Calculated properties

| crystal | symmetry | system | theory | remark | result |
|---|---|---|---|---|---|
| In2SSe2 | No. 109 | cadmium substitutional on indium (Cd_In), 1 in every 12 substituted | r2SCAN | - | computed gap between filled and empty levels 0.000 eV |
| CaAgBi | Cmc21 | Cd substituting for Ag, 1 in 8 | PBEsol | - | computed gap between filled and empty levels 0.000 eV |
| Ga7N2P3As2 | No. 1 | neutral interstitial nitrogen (N_i), 28-atom supercell | PBEsol | doubtful: the moment doesn't fit the electron count, so bands are partly filled on this k-mesh | computed gap between filled and empty levels 0.000 eV |
| Pb2CdSe2Te | No. 164 | neutral interstitial hydrogen (H_i), 24-atom supercell | PBEsol | - | computed gap between filled and empty levels 0.000 eV |
| 15R-SiC | - | ruthenium substitutional on silicon (Ru_Si) (site 2 of 5), 1 in every 20 substituted | PBEsol | - | computed gap between filled and empty levels 0.265 eV |
| CdHg3SeTe3 | No. 38 | copper substitutional on mercury (Cu_Hg) (next to 1 Se and 3 Te), 1 in every 12 substituted | vdW-DF2 | - | computed gap between filled and empty levels 0.000 eV |
| Mo3VTe8 | P-6m2 | neutral Mo vacancy (site 1 of 2), 36-atom cell | B3LYP | doubtful: the moment doesn't fit the electron count, so bands are partly filled on this k-mesh | computed gap between filled and empty levels 0.000 eV; net spin moment of the cell 2 μB; largest spin moment on one atom 1.372 μB |
| Cu4Zn2Sn2CSe7 | No. 8 | two widely spaced dopants | mBEEF | - | computed gap between filled and empty levels 0.000 eV |